DFT results

crystal	case	functional	remark	¹⁷O C_Q [MHz]
low-density amorphous InGaZnO4 (5.24 g/cm³)	O atom (bonded to 2 In and 1 Zn; 3.83 Å from the defect) at an O vacancy (charge 0; the missing O was bonded to 1 In, 1 Ga and 1 Zn; nearest metals Ga at 1.5 Å, In at 1.9 Å, Zn at 3.0 Å, Zn at 3.4 Å and Zn at 3.7 Å)	LAK on r2SCAN geometries	such values missed their lab check; a learned potential made the glass	4.26